Formula; Symmetry; Theory; Result
YTaN2O; P3221; PBEsol; "energy relative to the Fmmm structure -1.68 meV/atom; hole mass (harmonic mean over directions) 0.695 m_e"
Cr₂Fe; P-3m1; MEAM (force field); energy relative to the Fmmm structure 21.73 meV/atom